Calculated properties

| Compound | Symmetry | Theory | Result |
|---|---|---|---|
| trigonal chromium sesquisulfide | - | r²SCAN | single-crystal elastic constant C11 151 GPa; single-crystal elastic constant C12 39.2 GPa; single-crystal elastic constant C13 41.7 GPa; single-crystal elastic constant C33 123 GPa; single-crystal elastic constant C44 60.6 GPa; single-crystal elastic constant C15 5.4 GPa |
| hexagonal SnNi | P63/mmc, no. 194 | r²SCAN | average atomic basin volume of nickel from Bader analysis 14.1 Å3; average atomic basin volume of tin from Bader analysis 19.9 Å3 |
| rhombohedral CuIr2Y4 | R-3m, no. 166 | r²SCAN | Im ε_inter at ħω = 0.5 eV 41; Im ε_inter at ħω = 0.75 eV 24; Im ε_inter at ħω = 1 eV 18; Im ε_inter at ħω = 1.25 eV 19; Im ε_inter at ħω = 1.5 eV 17; Im ε_inter at ħω = 2 eV 14 |
| Ca2P | Fm-3m | r2SCAN+rVV10 | Im ε_inter at ħω = 0.5 eV 0.03; Im ε_inter at ħω = 0.75 eV 0.12; Im ε_inter at ħω = 1 eV 0.01; Im ε_inter at ħω = 1.25 eV 0.24; Im ε_inter at ħω = 1.5 eV 1.7; Im ε_inter at ħω = 2 eV 3.9 |
| NiAs-type titanium monoselenide | P63/mmc, no. 194 | r²SCAN | per-atom electron population of the occupied Ti(3d) states 3.0; occupied Ti 3d band center relative to the Fermi level -2.01 eV; per-atom electron population of the occupied Se(4p) states 4.7; occupied Se 4p band center relative to the Fermi level -4.88 eV |
| tetragonal Al4PtAcSi2 | P4/mmm, no. 123 | r²SCAN | reflectance at 450 nm 54 %; reflectance at 550 nm 53 %; reflectance at 633 nm 53 %; reflectance at 650 nm 52 % |
| tetragonal Cu4ScSi2 | P42/mnm, no. 136 | r²SCAN | color coordinate L* 76; CIE a* -1; b* (CIELAB color) 6; chroma (C*ab) 6 |
| IrSe2F | C2/m | r²SCAN | minimum Ir–F interatomic distance 2.14 Å; minimum Ir–Se interatomic distance 2.39 Å |
| Zr2FePdCu2In2 | P-4m2 | r²SCAN | E_f -0.3 eV per atom |
| tetragonal IrNiFe2 | I4/mmm, no. 139 | r²SCAN | Im ε_inter at ħω = 3 eV 21; Im ε_inter at ħω = 5 eV 6.7 |
| tetragonal ZnNbHf2 | P4/mmm, no. 123 | r²SCAN | minimum Hf–Nb interatomic distance 2.96 Å; minimum Hf–Zn interatomic distance 2.96 Å |
| monoclinic Rb2Cs2P2O7 | C2/m, no. 12 | r²SCAN | electron effective mass m* 0.45 m0 |
| La5AsS4 | I4/mmm | r2SCAN+rVV10 | theoretical band gap 0.0 eV |
| YRh2Pt | R-3m | r²SCAN | single-crystal elastic constant C11 297 GPa; single-crystal elastic constant C12 147 GPa; single-crystal elastic constant C13 114 GPa; single-crystal elastic constant C33 328 GPa; single-crystal elastic constant C44 65.4 GPa; single-crystal elastic constant C14 18.8 GPa |
| La2AgC2 | C2/c | r²SCAN | average atomic basin volume of lanthanum from Bader analysis 23.1 Å3; average atomic basin volume of silver from Bader analysis 34.7 Å3; average atomic basin volume of carbon from Bader analysis 15.0 Å3 |
| tetragonal CuPt2Ni | P4/mmm, no. 123 | r²SCAN | average Bader charge of Ni 0.43 e; average Bader charge of Pt -0.42 e; average Bader charge of Cu 0.41 e |
| hexagonal Ir3UB2 | P6/mmm, no. 191 | r²SCAN | ε′(633 nm) 4.5; imaginary part of the relative permittivity at 633 nm 24 |
| hexagonal Ag3Pt | P-6m2, no. 187 | r²SCAN | (ρλ)_max (worst transport axis) 17.0 ×10⁻¹⁶ Ω m² |
| tetragonal ordered Ba0.5Sr0.5CuSeF | P4mm, no. 99 | r²SCAN | non-SOC r2SCAN band gap 1.81 eV |
| tetragonal CmZnSbO | P4/nmm, no. 129 | r²SCAN | hull distance 0.0 meV atom⁻¹; cohesive energy per atom 4.43 eV per atom; mass density 9.23 g/cm^3; net magnetic moment 0.00 μB per formula unit; ΔEf with SOC -1.749 eV per atom |
| Y6ZnTe3Se2 | C2/m | HSE06 | theoretical fundamental gap including spin–orbit effects 0.00 eV |
| Y3PdAl3Si2 | P-62m | r²SCAN | density of states at the Fermi level 0.37 per eV per atom |
| tetragonal La8Ge5Bi | I-4, no. 82 | r²SCAN | occupied Ge 4p band center relative to the Fermi level -1.62 eV; per-atom electron population of the occupied Bi(6s) states 1.5; occupied Bi 6s band center relative to the Fermi level -10.97 eV; per-atom electron population of the occupied Bi(6p) states 3.6; occupied Bi 6p band center relative to the Fermi level -2.53 eV |
| orthorhombic Zn9Au2La3 | Immm, no. 71 | r²SCAN | Im ε_inter at ħω = 0.5 eV 101; Im ε_inter at ħω = 0.75 eV 65; Im ε_inter at ħω = 1 eV 54; Im ε_inter at ħω = 1.25 eV 34; Im ε_inter at ħω = 1.5 eV 27; Im ε_inter at ħω = 2 eV 20 |